DFT (PBEsol) run on Ca4AsSeSCl in I-4m2, uniaxial [100] strain of +1% (remark: without LO-TO splitting) finished: highest-frequency Γ mode without LO–TO splitting = 227 1/cm
DFT (PBEsol) run on PtNi4 in I4/m (remark: without LO-TO splitting) finished: highest-frequency Γ mode without LO–TO splitting = 262 1/cm
DFT (PBEsol) run on ReB2-type RuB2 in P63/mmc (remark: without LO-TO splitting) finished: highest-frequency Γ mode without LO–TO splitting = 696 1/cm
r2SCAN+D3(BJ) run on MgGa2Te4 in R-3m (remark: without LO-TO splitting) finished: highest-frequency Γ mode without LO–TO splitting = 265 1/cm
DFT (PBEsol) run on ScTiW4 in F-43m, lattice fixed to that of ScTiFe4 (remark: without LO-TO splitting) finished: highest-frequency Γ mode without LO–TO splitting = 472 1/cm
DFT (r2SCAN) run on Cs2KNaOI2 in Immm (remark: without LO-TO splitting) finished: highest-frequency Γ mode without LO–TO splitting = 273 1/cm
PBEsol+D4 run on K2CaH3F in Immm (remark: without LO-TO splitting) finished: highest-frequency Γ mode without LO–TO splitting = 1292 1/cm
DFT (r2SCAN) run on NaSrAlH6 in F-43m (remark: without LO-TO splitting) finished: highest-frequency Γ mode without LO–TO splitting = 1585 1/cm
DFT (r2SCAN) run on MgCd3O4 in P-43m, +1.5% strain along [110], no Poisson relaxation (remark: without LO-TO splitting) finished: highest-frequency Γ mode without LO–TO splitting = 494 1/cm
optPBE-vdW run on Y2PdAg in P4/mmm (remark: without LO-TO splitting) finished: highest-frequency Γ mode without LO–TO splitting = 165 1/cm
SevenNet-l3i5 (machine-learned potential) run on CrMo2Co6Zn3 in Cmmm (remark: without LO-TO splitting) finished: highest-frequency Γ mode without LO–TO splitting = 266 1/cm
DFT (PBEsol) run on HfPt2Ni in P4/mmm (remark: without LO-TO splitting) finished: highest-frequency Γ mode without LO–TO splitting = 192 1/cm
rev-vdW-DF2 run on TeSe2 in R-3m, +1.5% uniaxial strain along [1-100] (remark: without LO-TO splitting) finished: highest-frequency Γ mode without LO–TO splitting = 211 1/cm
DFT (r2SCAN) run on Cd2Sb2O7 in Fd-3m (remark: without LO-TO splitting) finished: highest-frequency Γ mode without LO–TO splitting = 831 1/cm
GFN1-xTB (tight binding) run on PtS (platinum(II) sulfide) in P42/m, uniaxial [110] strain of -1.5% (remark: without LO-TO splitting) finished: highest-frequency Γ mode without LO–TO splitting = 373 1/cm
CHGNet 0.3.0+D3(BJ) (machine-learned potential) run on orthorhombic cadmium stannate, shear strain of +1.2% between the [001] and [010] directions (remark: without LO-TO splitting) finished: highest-frequency Γ mode without LO–TO splitting = 541 1/cm
hybrid DFT (HSE06) run on Ba2IrZnN in P4/mmm (remark: without LO-TO splitting) finished: highest-frequency Γ mode without LO–TO splitting = 794 1/cm
hybrid DFT (HSE06) run on Ba2ZnCd in P4/mmm (remark: without LO-TO splitting) finished: highest-frequency Γ mode without LO–TO splitting = 91 1/cm
DFT (PBEsol) run on BaHBrCl in Pm, biaxial ε∥ = -0.5%, (001) plane (remark: without LO-TO splitting) finished: highest-frequency Γ mode without LO–TO splitting = 4113 1/cm
PET-MAD-S 1.6 (machine-learned potential) run on LaCu5F8 in I-4m2 (remark: without LO-TO splitting) finished: highest-frequency Γ mode without LO–TO splitting = 556 1/cm
DFT (r2SCAN) run on ScAlSi2O7 in C2, lattice fixed to that of LuAlSi2O7 (remark: without LO-TO splitting) finished: highest-frequency Γ mode without LO–TO splitting = 1072 1/cm
PET-OMAD-S (machine-learned potential) run on CuIn3P2Se2 in P-4m2 (remark: without LO-TO splitting) finished: highest-frequency Γ mode without LO–TO splitting = 325 1/cm
DFT (r2SCAN) run on CaAuZn2Ge in I4mm (remark: without LO-TO splitting) finished: highest-frequency Γ mode without LO–TO splitting = 216 1/cm
DFT (PBEsol) run on Sr3InO in Pm-3m, (001) plane strained biaxially by +2%, remaining dimensions unchanged (remark: without LO-TO splitting) finished: highest-frequency Γ mode without LO–TO splitting = 222 1/cm